First-principles data

At the DFT-r2SCAN level, a Zn atom (bonded to 4 O; 2.79 Å from the defect) at interstitial H (charge -1; as H on metal; nearest metals Zn at 1.8 Å, Zn at 1.8 Å, Zn at 2.6 Å, Zn at 2.8 Å and Zn at 2.8 Å) in amorphous Ga-Zn oxide (Ga:Zn = 1:5) (remark: such values missed their lab check; a learned potential made the glass; usually not the lowest form at this charge) shows a ⁶⁷Zn NQCC (C_Q) of -22.5 MHz and an asymmetry parameter η of the electric field gradient tensor of 0.45.
At the DFT-r2SCAN level, a Zn atom (bonded to 3 O; 3.48 Å from the defect) at an O vacancy holding one H (charge +1; as H on metal; the missing O was bonded to 1 In and 3 Zn; nearest metals Zn at 2.0 Å, Zn at 2.1 Å, In at 2.4 Å, Zn at 2.8 Å and Zn at 3.4 Å) in amorphous In-Zn oxide (In:Zn = 1:3) (remark: such values missed their lab check; a learned potential made the glass) shows a ⁶⁷Zn NQCC (C_Q) of 54.2 MHz and an asymmetry parameter η of the electric field gradient tensor of 0.33.
According to LAK on r2SCAN geometries, a Zn atom (with a share of the trapped electrons; neighbours O at 1.95 and 2.01 Å; nearest metal Zn at 2.43 Å; 1.57 Å from the defect) at an O vacancy (charge 0; the missing O was bonded to 1 In, 1 Ga and 2 Zn; nearest metals Zn at 1.6 Å, Zn at 1.6 Å, In at 2.0 Å, Ga at 2.3 Å and Zn at 3.3 Å) in amorphous indium gallium zinc oxide with an atomic ratio of In:Ga:Zn = 2:1:3 (remark: such values missed their lab check; a learned potential made the glass) has a ⁶⁷Zn NQCC (C_Q) of 37.8 MHz and an asymmetry parameter η of the electric field gradient tensor of 0.46.
At the LAK on r2SCAN geometries level, a Zn atom (with a share of the trapped electrons; neighbours O at 1.99, 2.05 and 2.11 Å; nearest metal Ga at 2.41 Å; 4.47 Å from the defect) at an O vacancy holding one H (charge -1; as H on metal; the missing O was bonded to 1 Ga and 3 Zn; nearest metals Ga at 1.8 Å, Zn at 2.0 Å, Zn at 2.0 Å, Zn at 2.6 Å and In at 3.3 Å) in amorphous indium gallium zinc oxide with an atomic ratio of In:Ga:Zn = 1:3:6 (remark: such values missed their lab check; a learned potential made the glass; it may ionize in a larger cell; metals trap two of the electrons, and in HSE06 such forms are almost never as stable as charge +1) shows a ⁶⁷Zn NQCC (C_Q) of 30.6 MHz and an asymmetry parameter η of the electric field gradient tensor of 0.41.
At the HSE06 on r2SCAN geometries level, a Zn atom (bonded to 4 O; 3.56 Å from the defect) at interstitial H (charge -1; as H on metal; nearest metals In at 1.8 Å, In at 1.9 Å, Zn at 2.9 Å, Zn at 3.0 Å and Zn at 3.2 Å) in amorphous indium-zinc oxide (1:1 In:Zn) (remark: such values missed their lab check; a learned potential made the glass; usually not the lowest form at this charge) shows a ⁶⁷Zn NQCC (C_Q) of 23.8 MHz.
According to DFT-r2SCAN, a Zn atom (bonded to 4 O; 2.29 Å from the defect) at interstitial H (charge +1; as a hydroxyl; nearest metals Zn at 2.3 Å, In at 2.6 Å, In at 2.6 Å, In at 2.6 Å and In at 3.0 Å) in amorphous indium gallium zinc oxide with an atomic ratio of In:Ga:Zn = 3:1:1 (remark: such values missed their lab check; a learned potential made the glass; the structure isn't a minimum in HSE06; includes a lasting rearrangement of the glass) has a ⁶⁷Zn NQCC (C_Q) of 17.3 MHz and an asymmetry parameter η of the electric field gradient tensor of 0.72.
According to DFT-r2SCAN, a Zn atom (neighbours O at 1.96, 2.03 and 2.03 Å; H at 1.68 Å; nearest metal Zn at 2.87 Å; 1.68 Å from the defect) at two interstitial H from a split H2 (charge 0; as one H on metal and a hydroxyl; the metals nearest to either H are Zn at 1.7 Å, Zn at 1.8 Å, In at 2.7 Å, Zn at 2.7 Å and Zn at 2.7 Å) in amorphous In-Ga-Zn oxide (In:Ga:Zn = 5:1:6) (remark: such values missed their lab check; a learned potential made the glass) has a ⁶⁷Zn NQCC (C_Q) of 13.8 MHz and an asymmetry parameter η of the electric field gradient tensor of 0.85.
According to LAK on r2SCAN geometries, a Zn atom (bonded to 4 O; 2.74 Å from the defect) at interstitial H (charge +1; as a hydroxyl; nearest metals Zn at 2.4 Å, In at 2.5 Å, Zn at 2.7 Å, In at 2.8 Å and Ga at 2.8 Å) in amorphous indium gallium zinc oxide with an atomic ratio of In:Ga:Zn = 3:1:2 (remark: such values missed their lab check; a learned potential made the glass) has a ⁶⁷Zn NQCC (C_Q) of 33.4 MHz.
According to DFT-r2SCAN, a Zn atom (bonded to 4 O; 3.47 Å from the defect) at interstitial H (charge -1; as a hydroxyl; nearest metals Ga at 2.3 Å, Ga at 2.5 Å, Ga at 2.5 Å, Zn at 3.0 Å and Zn at 3.5 Å) in amorphous Ga-Zn oxide (Ga:Zn = 1:2) (remark: such values missed their lab check; a learned potential made the glass; metals trap two of the electrons, and in HSE06 such forms are almost never as stable as charge +1) has a ⁶⁷Zn NQCC (C_Q) of 35.0 MHz and an asymmetry parameter η of the electric field gradient tensor of 0.35.
At the LAK on r2SCAN geometries level, a Zn atom (bonded to 4 O; 3.43 Å from the defect) at interstitial H (charge +1; as a hydroxyl; nearest metals Zn at 2.2 Å, In at 2.5 Å, In at 2.7 Å, Zn at 2.8 Å and Zn at 2.9 Å) in amorphous In-Zn oxide (In:Zn = 1:2) (remark: such values missed their lab check; a learned potential made the glass) shows a ⁶⁷Zn NQCC (C_Q) of -13.9 MHz.
At the DFT-r2SCAN level, a Zn atom (bonded to 4 O; 3.43 Å from the defect) at an O vacancy holding one H (charge +1; as H on metal; the missing O was bonded to 1 In and 3 Zn; nearest metals In at 2.0 Å, Zn at 2.1 Å, Zn at 2.3 Å, Zn at 3.1 Å and Zn at 3.2 Å) in amorphous In-Zn oxide (In:Zn = 1:5) (remark: such values missed their lab check; a learned potential made the glass) shows a ⁶⁷Zn NQCC (C_Q) of -6.9 MHz and an asymmetry parameter η of the electric field gradient tensor of 0.72.
At the HSE06 on r2SCAN geometries level, a Zn atom (bonded to 5 O; to 6 O without the defect; 2.55 Å from the defect) at an O vacancy with one H 3.7 Å away (charge -1; as H on metal; the missing O was bonded to 4 In; the metals nearest to the vacant site are Ga at 1.7 Å, In at 1.7 Å, In at 1.8 Å, In at 3.2 Å and Zn at 3.6 Å) in amorphous indium gallium zinc oxide with an atomic ratio of In:Ga:Zn = 4:1:1 (remark: such values missed their lab check; a learned potential made the glass; it may ionize in a larger cell; metals trap two of the electrons, and in HSE06 such forms are almost never as stable as charge +1) shows a ⁶⁷Zn NQCC (C_Q) of 17.9 MHz.